First-principles data

We ran r2SCAN+rVV10 on a neutral C atom on Si's site in Si(001) surface with a 2×1 surface unit cell and Br termination (cell cross-section 2.36 nm² parallel to the surface) and found that its mean C-host bond distance (C in the 6th atomic layer) is 2.01 Å and its mean length of the C atom's bonds to the host (in the ninth atomic layer) is 2.01 Å.